Calculated properties

Task: estimate the NEVPT2 result for ZnPdO3 in R-3.
Answer: position of the ³T_2(³F) band of Ni²⁺ 0.99 eV, Ni²⁺ ³A_2 → ³T_1(F) transition energy 1.68 eV and Ni²⁺ ³A_2 → ³T_1(P) transition energy 3.28 eV

Q: What does NEVPT2 give for Mg2Sn3O8 in P-1?
A: The position of the ³T_2(³F) band of Ni²⁺ is 0.81 eV, the Ni²⁺ ³A_2 → ³T_1(F) transition energy is 1.41 eV and the Ni²⁺ ³A_2 → ³T_1(P) transition energy is 3.07 eV.

Q: What does NEVPT2 give for orthorhombic zinc tantalate?
A: The position of the ³T_2(³F) band of Ni²⁺ is 0.88 eV, the Ni²⁺ ³A_2 → ³T_1(F) transition energy is 1.51 eV and the Ni²⁺ ³A_2 → ³T_1(P) transition energy is 3.16 eV.

Q: What does NEVPT2 give for Mg2PdO4 in Imma?
A: The position of the ³T_2(³F) band of Ni²⁺ is 1.21 eV, the Ni²⁺ ³A_2 → ³T_1(F) transition energy is 2.06 eV and the Ni²⁺ ³A_2 → ³T_1(P) transition energy is 3.64 eV.